{"formula": "diamond cubic Si", "sg": "Fd-3m, cubic", "case": "silicon–bismuth defect pair (Siᵢ–Bi_Si), charge 0, spin 1/2, about Cs symmetry, nucleus: Si with 3 Si at 2.29 to 2.34 Å and 1 Bi at 2.53 Å, part of the defect, 2.53 Å from the atom with the most spin", "xc": "r2SCAN on HSE06 geometries", "remark": "the isotropic part lacks core polarization", "isotropic HFCC of ²⁹Si [MHz]": 4.63, "b(²⁹Si) (A∥ = a + 2b) [MHz]": -1.34}
{"formula": "4H-SiC", "sg": "P63mc", "case": "vanadium (V, which isn't a vacancy) on Si's site next to a vacancy of C, 4H polytype, charge -2, spin 1/2, on the hexagonal site of C and the quasi-cubic site of Si, about Cs symmetry, nucleus: Si with 3 C at 1.92 to 1.96 Å and 1 V at 2.58 Å, 2.58 Å from the atom with the most spin, mean of 2 alike", "xc": "HSE06 hybrid DFT", "remark": "the isotropic part lacks core polarization", "isotropic HFCC of ²⁹Si [MHz]": 99.7, "b(²⁹Si) (A∥ = a + 2b) [MHz]": 5.29}
{"formula": "β-N₄Si₃", "case": "magnesium–germanium defect pair (Mg_Si–Ge_Si), charge -1, spin 1/2, about Cs symmetry, nucleus: Si with 4 N at 1.72 to 1.74 Å, 3.41 Å from the atom with the most spin, mean of 2 alike", "xc": "HSE06 hybrid DFT", "remark": "the isotropic part lacks core polarization", "isotropic HFCC of ²⁹Si [MHz]": 3.66, "b(²⁹Si) (A∥ = a + 2b) [MHz]": -0.43}